- •N≡Ga2Al dangling bond with an added H, near the interface of Si3N4 on polar-face Al0.25Ga0.75N, 1.1 Å into the Al0.25Ga0.75N from interface 2, the N face, (000-1), of Al0.25Ga0.75N against Si3N4: r2SCAN (remark: one site in one model; a lower structure may be missing; not checked against measurements) passivation reaction energy (negative if exothermic) exchanging atoms with H2 molecules (Fermi level at mid-gap of Al0.25Ga0.75N) -2.04 eV
- H at an O vacancy near the interface of SiO2 with the polar faces of 4H-SiC, 2.6 Å into the amorphous SiO2 from interface 1, the Si face, (0001), of 4H-SiC against SiO2: HSE06 (remark: one site in one model; the passivant doesn't stay bonded at the defect; not checked against measurements) passivation reaction energy (negative if exothermic) exchanging atoms with H2 molecules (Fermi level at mid-gap of 4H-SiC) 0.03 eV
- an O vacancy with added 2 H near the interface of Si4O5N2 on Si(001), 0.6 Å into the Si from interface 2: HISS (remark: one site in one model; a nearby site is lower; a lower state of another sort isn't counted; not checked against measurements) passivation reaction energy (negative if exothermic) exchanging atoms with H2 molecules (Fermi level at mid-gap of Si) -0.05 eV
- W_Ga accompanied by added H near the interface of an a-SiO2 layer on a-InGaZnO4 (model #2), 1.8 Å into the amorphous InGaZnO4 from interface 1: HISS (remark: one site in one model; includes a wider rearrangement of the stack; an unsure charge correction; the passivant doesn't stay bonded at the defect; not checked against measurements) passivation reaction energy (negative if exothermic) exchanging atoms with H2 molecules (Fermi level at mid-gap of amorphous InGaZnO4) -1.62 eV
- O dangling bond (backed by one Si) with added H near the interface of SiO2 on Si(110) (model 2), 3.6 Å into the amorphous SiO2 from interface 2: HISS (remark: one site in one model; a lower structure may be missing; the same calculation in HSE06 missed its lab check) passivation reaction energy (negative if exothermic) exchanging atoms with H2 molecules (Fermi level at mid-gap of Si) -2.53 eV
- near-interfacial V_O defect with one H atom added, a-Al2O3 on a-In3GaZn2O8, 5.2 Å into the amorphous Al2O3 from interface 1: HSE06 (remark: one site in one model; the defect moves or rebonds away from this site; a lower state of another sort isn't counted; a lower structure may be missing; the passivant doesn't stay bonded at the defect; includes a wider rearrangement of the stack; not checked against measurements) passivation reaction energy (negative if exothermic) exchanging atoms with H2 molecules (Fermi level at mid-gap of amorphous In3GaZn2O8) -2.05 eV
- near-interfacial V_O defect with one H atom added, a-Al2O3 on a-InGaZnO4, 0.4 Å into the amorphous Al2O3 from interface 2: HSE06 (remark: one site in one model; the defect moves or rebonds away from this site; an unsure charge correction; a lower structure may be missing; the passivant doesn't stay bonded at the defect; its depth differs with its charge; not checked against measurements) passivation reaction energy (negative if exothermic) exchanging atoms with H2 molecules (Fermi level at mid-gap of amorphous InGaZnO4) -1.94 eV
- V_O–H pair near the orthorhombic Hf0.5Zr0.5O2(100)/amorphous SiO2 heterointerface, 3.0 Å into the orthorhombic Hf0.5Zr0.5O2 from interface 1: HISS (remark: one site in one model; a nearby site is lower; a lower state of another sort isn't counted; the passivant doesn't stay bonded at the defect; its depth differs with its charge; not checked against measurements) passivation reaction energy (negative if exothermic) exchanging atoms with H2 molecules (Fermi level at mid-gap of orthorhombic Hf0.5Zr0.5O2) -0.56 eV
- S vacancy with added H near the interface of amorphous Al2O3 on monolayer MoS2, 1.5 Å into the monolayer MoS2 from interface 1: HSE06+D3(BJ) (remark: one site in one model; not checked against measurements) passivation reaction energy (negative if exothermic) exchanging atoms with H2 molecules (Fermi level at mid-gap of monolayer MoS2) -0.56 eV
- an O vacancy with added H near the interface of amorphous La2O3 on amorphous HfO2, 0.5 Å into the amorphous HfO2 from interface 1: HISS (remark: one site in one model; a lower structure may be missing; the passivant doesn't stay bonded at the defect; includes a wider rearrangement of the stack; not checked against measurements) passivation reaction energy (negative if exothermic) exchanging atoms with H2 molecules (Fermi level at mid-gap of amorphous La2O3) -0.99 eV
- Ge on Ga's site with added H near the interface of SiO2 on the polar faces of GaN, 3.2 Å into the GaN from interface 1, the Ga face, (0001), of GaN against SiO2: r2SCAN (remark: one site in one model; not checked against measurements) passivation reaction energy (negative if exothermic) exchanging atoms with H2 molecules (Fermi level at mid-gap of GaN) 0.91 eV